First-principles data

compound & space group & functional & electronic permittivity \\
\hline
BeP2O4F4 & I4122 & r2SCAN meta-GGA & 1.47 \\